Computed values

With HSE06 on r2SCAN+rVV10 geometries, we obtain for BaTiO3 in the perovskite structure with 2 Ca and 2 Zr substituting for Ba and Ti, respectively, per 8 f.u. (1 SQS cell, stress = 0) (remark: not checked against measurements) a ΔE vs. 0.75 BaTiO3 (perovskite) + 0.25 CaZrO3 (perovskite) of 84.3 meV per formula unit.